Computed values

An In atom (bonded to 7 O; to 6 O without the defect; 3.46 Å from the defect) at an O vacancy holding two H (charge 0; as two H on metals; the missing O was bonded to 4 In; nearest metals In at 2.1 Å, In at 2.2 Å, In at 2.6 Å, In at 2.6 Å and In at 3.5 Å) in amorphous In-Ga oxide (In:Ga = 2:1) was studied in HSE06 on r2SCAN geometries (remark: such values missed their lab check, which had only other elements; a learned potential made the glass), where its quadrupole coupling C_Q of ¹¹⁵In equals -147 MHz.

Within r2SCAN+rVV10, a free-standing (010) film of 6 cation layers cut from monoclinic (P21/c) ZrO2 (with 1 NH3 taken up on each face per 27 Å² cell) (remark: not checked against measurements; sensitive to the arrangement of H; the k-mesh can miss a band edge) is found to have an electron affinity (from the bulk band edge, mean of both faces) of 2.52 eV.

A surface Ru atom (bonded to 9 Ru, and to C of the adsorbate; 1.1 Å below the adsorbate-free surface's top heavy atom) beside reacted CF (split into CO (with O from the slab, on Ru) and F (on Ru)) on Ru(0001), with a quarter layer of O in hcp hollows (2×2) (coverage 0.99 per nm²) was studied in r2SCAN ΔSCF on r2SCAN+rVV10 geometries (remark: its lab check passed, but had no case like this; other products may be lower), where its core-level Ru 3d5/2 binding energy (from the Fermi level, calibrated to one measured line) equals 279.84 eV, its core-level Ru 3d5/2 binding-energy shift (relative to the substrate's own line) equals -0.16 eV, its initial-state part of the Ru 3d5/2 shift (relative to the substrate's own line) equals -0.32 eV and its final-state (screening) part of the Ru 3d5/2 shift (relative to the substrate's own line) equals 0.16 eV.

Al/Nb co-substituted ZrO₂ (monoclinic, P21/c) with cation fractions of 12.5% and 12.5%, respectively (stress-free, one quasi-random Zr24Al4Nb4O64 cell) was studied in r2SCAN+rVV10, where its effective coordination number of O equals 3.2 and its mean bond length of O equals 2.088 Å.

Within r2SCAN meta-GGA, a vacancy of La in hexagonal La2O3 (P-3m1) (in its lowest form at each charge) (remark: not checked against measurements) is found to have a relaxation volume (charge -3, Fermi level at the valence band top) of 8.8 Å³, a relaxation volume (charge -3, Fermi level at the conduction band bottom) of 7.9 Å³, a slope of the formation energy with tensile biaxial strain in the (001) plane (charge -3, Fermi level at the valence band top) of -212 meV/%, a slope of the formation energy with tensile strain under uniaxial stress along [100] (charge -3, Fermi level at the valence band top, minimum over orientations) of -41 meV/% and a slope of the formation energy with tensile strain under uniaxial stress along [100] (charge -3, Fermi level at the valence band top, maximum over orientations) of -41 meV/%.

Within TASK on r2SCAN geometries, diamond (Fd-3m) with B_C defects at a concentration of 2.8×10²¹ cm⁻³ (site fraction 1.56%) (periodic array of neutral dopants, at the undoped r2SCAN lattice, no spin-orbit coupling) (remark: not checked against measurements) is found to have a dopant scattering potential for holes (rms matrix element times cell volume, between states 0.88 Å⁻¹ apart and 0.72 eV from the band edge) of 3 eV Å³.

Sn at the Σ5 (210)[001] symmetric tilt grain boundary in bcc Mo (substituting for Mo, 1.13 solute atoms per nm²) was studied in r2SCAN meta-GGA, where its shortest Sn-Mo distance equals 2.88 Å, its Bader charge of the Sn solute equals -0.25 e and its expansion normal to the boundary, relative to the clean one equals 0.04 Å.

the gas-phase dissociative ionization e⁻ + AlMe2(NMe3) → AlMe(NMe3)⁺ + CH3 + 2 e⁻ was studied in CCSD(T)//ωB97X-D3(BJ) (remark: not checked against measurements), where its thermochemical threshold energy at 0 K equals 8.33 eV.

Within ωB97X-D3(BJ), the gas-phase protolysis Ni(tmeda)Cl2 + HI → Ni(tmeda)ClI + HCl (tmeda: tetramethylethylenediamine) is found to have a reaction entropy at 298 K and 1 bar of -1.0 J/(mol K) and a zero-point contribution to the reaction enthalpy of 2.7 kJ/mol.

the reaction CF₃CH₂CHF₂(g) + e⁻ → CHF₂CH₂(g) + CF₃⁻(g) (parent molecule: 1,1,1,3,3-pentafluoropropane) was studied in ωB97M-V//ωB97X-D3(BJ) (remark: not checked against measurements), where its thermochemical threshold energy at 0 K equals 2.47 eV.

A Zn atom (bonded to 4 O; 2.50 Å from the defect) at interstitial H (charge +1; as a hydroxyl; nearest metals Zn at 2.4 Å, Zn at 2.5 Å, Zn at 2.6 Å, In at 2.7 Å and Zn at 2.8 Å) in amorphous In-Zn-O with In:Zn = 1:3 was studied in HSE06 on r2SCAN geometries (remark: such values missed their lab check; a learned potential made the glass; includes a lasting rearrangement of the glass), where its quadrupole coupling C_Q of ⁶⁷Zn equals 25.3 MHz.

Within r2SCAN+rVV10, perovskite-phase BaSnO₃ ((111) film at 0% biaxial strain, space group Pm-3m, pseudocubic axes a ≤ b ≤ c) (remark: not checked against measurements) is found to have a lattice constant a of 4.121 Å, a lattice constant b of 4.121 Å, a lattice constant c of 4.121 Å, a volume per formula unit of 69.98 Å³ and a mean bond angle at the anions that join octahedra of 180.0 degrees.

gaseous SiFI2 (name: fluorodiiodosilyl radical) was studied in PBE0-D3(BJ)//ωB97X-D3(BJ), where its adiabatic ionization energy equals 7.64 eV.

The reaction SiH3Cl(g) → SiH2Cl* + H* (dissociative adsorption; SiH2Cl goes to the Ge atom and H to the Si atom) at the two atoms of one dimer (bare Si and bare Ge) on otherwise hydrogen-covered silicon (001)-(2×1) surface (2.36 nm² cell) was studied in transition-state theory on rev-vdW-DF2//r2SCAN+rVV10 (remark: r2SCAN+rVV10 missed its lab check on barriers), where its log10 of the rate constant of crossing the barrier in s⁻¹ (from the adsorbed state, 800 °C) equals 11.1 and its log10 of the rate constant of crossing the barrier in s⁻¹ (from the adsorbed state, 1000 °C) equals 11.3.

The reaction Sb (adatom) + Si (top layer) → Sb (top layer) + Si (adatom) (an adatom's exchange into the top layer) on clean strained Si(001)-(2×1), ε_∥ = −3.0% (2.22 nm² cell) was studied in r2SCAN+rVV10, where its zero-point correction to the activation barrier equals -0.03 eV and its zero-point correction to the reaction energy equals 0.00 eV.

Within HSE06-D3//r2SCAN+rVV10, Al(NMe2)3 adsorbed on amorphous Al2O3 with 7.2 OH per nm² (coverage 0.90 per nm², intact) (remark: not checked against measurements; one small patch, and a learned potential made the glass; counts from the monomer, though the vapour can be largely dimers; the surface is metastable, as it has a lower form; at best metastable, as a reacted form is lower in r2SCAN+rVV10; a bond of the surface opens) is found to have an adsorption energy (negative if bound) of -2.45 eV.

Ta in an interstitial position in cubic CdS (F4̄3m) was studied in r2SCAN meta-GGA (remark: the spin is unsure; a lower state may be missing), where its unpaired electrons (charge +5) equals 0.0, its unpaired electrons (charge +4) equals 1, its unpaired electrons (charge +2) equals 1, its unpaired electrons (charge +1) equals 2, its local moment on the Ta atom (charge +4, in its PAW sphere) equals 0.56 μB and its local moment on the Ta atom (charge +2, in its PAW sphere) equals 0.65 μB.

The etch step (*O)2SiF(OH) + H2O(g) → (*O)SiF(OH)2 + *OH (H2O breaking the Si-O back bond) on a-SiO₂ surface, OH coverage 4.1 nm⁻² (at a site where one Si atom starts bonded to F at 1.59, O at 1.59, O at 1.61, O at 1.63 Å, 1.45 nm² cell) was studied in RPBE//r2SCAN+rVV10 (remark: r2SCAN+rVV10 missed its lab check on barriers; one patch of a glass that a learned potential made; one site of one small amorphous model; the reference surface relaxed to a lower form; the surface is metastable, as it has a lower form), where its activation barrier (from the adsorbed state) equals 1.59 eV, its transition-state energy (relative to the separated reactants) equals 1.30 eV and its reverse barrier equals 0.94 eV.

Within HSE06 on r2SCAN geometries, an O atom (neighbours Zn at 1.97 Å (which has 3 O), In at 2.12 Å (5 O), Zn at 2.14 Å (5 O), Zn at 2.14 Å (4 O); 2.59 Å from the defect) at interstitial H (charge 0; as H on metal; nearest metals Zn at 1.7 Å, Zn at 1.7 Å, In at 3.0 Å, Ga at 3.3 Å and Zn at 3.7 Å) in amorphous InGaZnO_x (In/Ga/Zn molar ratio 5/1/6) (remark: a learned potential made the glass; the structure isn't a minimum in HSE06; this form is never the stable one in HSE06) is found to have an isotropic ¹⁷O hyperfine coupling of -33.4 MHz, a principal ¹⁷O hyperfine value (smallest in size) of -5.2 MHz, a principal ¹⁷O hyperfine value (middle in size) of -5.8 MHz and a principal ¹⁷O hyperfine value (largest in size) of -89.3 MHz.

the reaction Ti(CH3)(Cp)* → Ti(Cp)* + CH3* on N/Ti-terminated TiN(100) was studied in r2SCAN+rVV10//rev-vdW-DF2 (remark: this method puts whole depositions too far uphill), where its reaction energy (each species adsorbed separately) equals 1.05 eV.

Within r2SCAN+rVV10, SiMe3Cl adsorbed on bare β-Mo2N(001) (coverage 0.69 per nm², intact) (remark: the surface is metastable, as it has a lower form; at best metastable, as a reacted form is lower in r2SCAN+rVV10) is found to have a shortest bond from adsorbate Cl to surface Mo of 2.67 Å, a largest change in Si-Cl bond length on adsorption of 0.046 Å and a largest change in C-H bond length on adsorption of 0.012 Å.

a single Cu adatom at a B-type step on Cu(111) with Zn in every other edge site was studied in transition-state theory on PBEsol with r2SCAN+rVV10's prefactor (remark: the same calculation in r2SCAN+rVV10 missed its lab check on barriers; the added element's arrangement is assumed), where its rate per path of descending the step by a hop (25 °C) equals 150 s⁻¹, its rate per path of descending the step by a hop (100 °C) equals 16000 s⁻¹, its rate per path of descending the step by a hop (250 °C) equals 3.5e+06 s⁻¹ and its rate per path of descending the step by a hop (400 °C) equals 6.9e+07 s⁻¹.

a single Hf atom on free-standing graphene with a six-atom hole (one ring) (where it lands) was studied in r2SCAN+rVV10, where its Bader charge of Hf equals 2.21 e, its Hirshfeld moment of Hf equals 0.08 μB, its net spin moment equals 1.07 μB and its shortest Hf-C distance equals 2.26 Å.

Within rev-vdW-DF2, the band of the symmetric Ge-H stretch of GeH3 bonded to Si (one mode per cell) at the reacting site after the step GeH4(g) → GeH3* + H* (at the two atoms of one dimer (bare Si and bare Si)) on clean Si(001)-(2×1) surface (2.4 nm² cell) (remark: not checked against measurements; the product may have lower forms) is found to have an infrared intensity (per cell, field normal to the surface) of 19 km/mol.

Within rev-vdW-DF2, c-[CH(SiH)CHCHCHCH] adsorbed on CoSi₂(111) with Si termination (remark: this method missed its lab check) is found to have a formation energy (against SiH4(g), CH4(g) and H2(g)) of 4.73 eV.

a pseudomorphic Au overlayer on Mo(100) (1 monolayer) was studied in r2SCAN+rVV10 (remark: the slab's magnetism may be an artefact), where its work function equals 4.98 eV, its shortest distance from the first layer to substrate Mo equals 2.84 Å, its Bader charge per atom of the first layer equals -0.49 e, its magnitude of the top layer's Hirshfeld spin moment per atom equals 0.02 μB and its top layer's d-band centre relative to the Fermi level equals -3.93 eV.

Within ωB97M-V/SMD//B3LYP-D4, the aqueous cleavage of the Ge-N bond of Ge(OH)3-NHGeH3 (a cluster model of germanium oxynitride) by HCl (3 further explicit waters, etchant at 1 mol/L, its parts already together, associative path) (remark: this method missed its lab check) is found to have a Gibbs energy of the reactant complex relative to the separated reactants (25 °C) of -29.7 kJ/mol, a Gibbs energy of the first transition state relative to the separated reactants (Ge-Cl forms, 25 °C) of -22.6 kJ/mol, a Gibbs energy of the intermediate relative to the separated reactants (adduct, 25 °C) of -33.1 kJ/mol, a Gibbs energy of the second transition state relative to the separated reactants (Ge-N breaks, 25 °C) of 5.8 kJ/mol and a Gibbs energy of the product complex relative to the separated reactants (25 °C) of -38.6 kJ/mol.

Within r2SCAN on r2SCAN+rVV10 geometries, a surface O atom (bonded to Ga and In, and to C of the adsorbate; 2.6 Å below the adsorbate-free surface's top heavy atom) beside intact adsorbed CO on amorphous InGaZnO₄ bearing 6.9 OH groups per square nanometer (coverage 0.86 per nm²) (remark: one small patch, and a learned potential made the glass; the surface is metastable, as it has a lower form; at best metastable, as a reacted form is lower; a bond of the surface opens) is found to have a Bader charge of O (ground state) of -1.26 e and a Bader charge of O (with the core hole, counting its charge) of -0.76 e.

a neutral F atom interacting with a neutral Mn atom in vacuum (lowest electronic state found, spin-unrestricted) was studied in scalar-relativistic r2SCAN, where its expectation value of S² (1.5 Å apart) equals 12.

Within r2SCAN+rVV10//rev-vdW-DF2, the reaction HCOOH* → CHOH* + O* on Co(0001) (remark: not checked against measurements) is found to have a reaction energy (each species adsorbed separately) of -0.03 eV.

Within r2SCAN+rVV10, zinc blende GaN with Ge on 12.5% of the cation sites and compensating vacancies on 4.17% of the cation sites (stress-free, one quasi-random Ga40Ge6N48 cell) is found to have a mean Bader charge of Ga of 1.66 e, a mean Bader charge of Ge of 2.07 e and a mean Bader charge of N of -1.64 e.

oxygen vacancy in TiN(001)/amorphous Ta₂O₅/TiN(001) capacitor stack with 5.2 nm⁻² of additional oxygen (8.6 Å from the electrode's outer plane at interface 1, in the amorphous Ta2O5, at a site bonded to 3 Ta, 8.6×10¹³ per cm²) was studied in r2SCAN meta-GGA (remark: one site in one model; includes a wider rearrangement of the stack; a lone defect's would differ; not checked against measurements), where its formation energy at the electrode's Fermi level (against O2 molecules) equals 4.17 eV, its scavenging energy to move this site's O into the electrode (negative if favourable) (on an inner site of the electrode's N, which is pushed towards the interface or into it) equals 4.34 eV, its scavenging energy to move this site's O into the electrode (negative if favourable) (in a vacancy of N that the electrode already has) equals -0.55 eV and its energy to move this site's O to the nearer interface (negative if favourable) equals 2.68 eV.